Computed values

## alpha-alumina, oxygen-oxygen pair (O$_{\mathrm{i}}$–O$_{\mathrm{i}}$), charge +2, spin 1, about C1 symmetry, nucleus: O with 4 Al at 1.87 to 1.99 Å, 2.41 Å from the atom with the most spin
r2SCAN on HSE06 geometries results
eQV_zz/h at the ¹⁷O nucleus: 1.59 MHz
∫(ρ↑ − ρ↓) dV over the atom's Voronoi cell: 0.078 electrons

## hydrogenated amorphous silicon carbonitride (SiCN:H) with 39% H (modelled as Si36N22C28H54), reaction Si-C + CH3OH → Si-OCH3 + H-C of one molecule with one Si-C bond, at one 1.96 Å bond picked for a low transition state, with the attacked Si bonded to 1 N and 3 C, and the leaving C to 1 H and 3 Si at angles of 102°, 111° and 121° to the bond
r2SCAN on r2SCAN+rVV10 geometries results
remark: barely checked against measurements; the glass is a bond-switching model; probably about 0.2 eV too low, to judge by coupled cluster on molecules
reaction barrier measured from the free molecule and the empty glass: 1.07 eV
E$_{TS}$ − E(lowest state of the molecule beside the bond): 0.97 eV

## TaP (tantalum phosphide) (space group I4$_1$md), freestanding (001) thin film (t = 0.57 nm), 4 atomic layers thick, inequivalent surfaces, Ta termination on top, T = 300 K, current ∥ the more conductive in-plane ⟨100⟩ axis
RPBE on rescaled r2SCAN geometries results
remark: not checked against measurements; functionals differ widely on its moments
ballistic-limit G/W: 5.03 G₀/nm
ballistic conductance per unit cross-sectional area: 0.679 ×10¹⁵ S/m²
Sharvin conductance per unit area relative to the bulk value: 13.5
fraction of bulk conductivity at the same constant scattering time: 7.95
majority-spin ballistic conductance fraction G$_{maj}$/(G$_{maj}$ + G$_{min}$): 48 %

## HBr-adsorbed β-Ga$_2$O$_3$(010) (rearranged, initially clean, 10.2 molecules/nm²), reaction HBr(g) → HBr(surface, split or whole), lateral cell area of 1.37 nm²
HSE06//r2SCAN+rVV10 results
remark: not checked against measurements; a rebuilt layer, which a real surface needn't reach
mean energy change of the reaction on going from zero to this coverage: -1.40 eV
avg. reaction energy, initial coverage 7.3 nm⁻², final coverage as stated: -0.63 eV